With hybrid DFT (HSE06), we obtain for a vacancy of Sn beside an adatom of H in free-standing monolayer 1T-SnS2 (remark: such sites, shapes and spins missed their lab check) a vertical height of H above the outermost atomic layer of the monolayer, charge state -2 of 0.85 angstrom and a Bader charge of the H atom in charge state -2 of 0.00 e.